According to DFT (r2SCAN), W2Ir [P42/mnm] has a magnetic moment of 0.00 μB per atom.
According to DFT (r2SCAN), ZnMo6V2Ti2Ge3C8 [Aem2, #39] has a magnetic moment of 0.00 μB per atom.
According to r2SCAN+rVV10, Cu3Ti4Li2 [I4/mmm, #139] has a magnetic moment of 0.00 μB per atom.
At the DFT (r2SCAN) level, Tc2MoV6 [I4/mmm, #139] shows a magnetic moment of 0.00 μB per atom.
According to hybrid DFT (HSE06), ScKSe2 [P6_3/mmc, #194] has a magnetic moment of 0.00 μB per atom.
At the DFT (r2SCAN) level, Al12Co10BaLi7 [Amm2, #38] shows a magnetic moment of 0.00 μB per atom.
At the r2SCAN+rVV10 level, CuAu2TaTe4 [P-42m] shows a magnetic moment of 0.00 μB per atom.
According to r2SCAN+rVV10, Ru4Ta8CsS2 [Cmcm, #63] (remark: the magnetic order is undecided) has a magnetic moment of 0.09 μB per atom.
At the HSEsol level, Al3ZnCu2RhNi [R3m, #160] shows a magnetic moment of 0.00 μB per atom.
At the r2SCAN+rVV10 level, AgCd4InTe2Se4 [C2] shows a magnetic moment of 0.00 μB per atom.
According to DFT (r2SCAN), Hf6O14C [P-1, #2] has a magnetic moment of 0.00 μB per atom.
At the DFT (r2SCAN) level, Na3Ge3TaSi2O14 [P321, #150] shows a magnetic moment of 0.00 μB per atom.
At the r2SCAN+U level, molybdenum(III) oxide [Pbca, #61] shows a magnetic moment of 0.00 μB per atom.
According to DFT-PBEsol, CuLuS2 [P3m1, #156] has a magnetic moment of 0.00 μB per atom.
According to r2SCAN+rVV10, Nb3TiSe6 [P6_322, #182] (remark: the magnetic order is undecided) has a magnetic moment of 0.10 μB per atom.
At the DFT (r2SCAN) level, ordered Ta1.25Nb0.75C [P2_1/m, #11] shows a magnetic moment of 0.00 μB per atom.
According to rev-vdW-DF2, Rb2Na4Ba6Sr3Te12 [P-3m1] has a magnetic moment of 0.00 μB per atom.
At the DFT (r2SCAN) level, Ru3Th [Pmma, #51] shows a magnetic moment of 0.00 μB per atom.
At the hybrid DFT (HSE06) level, Zn2Mg5O7 [R-3m, #166] shows a magnetic moment of 0.00 μB per atom.
At the hybrid DFT (HSE06) level, ordered Ga1.5Al0.5O3 [P2_1/m, #11] shows a magnetic moment of 0.00 μB per atom.
According to DFT (r2SCAN), Pd2Li3H3 [P6_3/mmc, #194] has a magnetic moment of 0.00 μB per atom.
According to r2SCAN+U, V2Sr3Si3O12 [Ia-3d, #230] (remark: the magnetic order is undecided) has a magnetic moment of 0.20 μB per atom.
According to DFT (r2SCAN), ReNb [Pm-3m, #221] has a magnetic moment of 0.00 μB per atom.
According to DFT (r2SCAN), Y2Rh6Si [Fm-3m] has a magnetic moment of 0.00 μB per atom.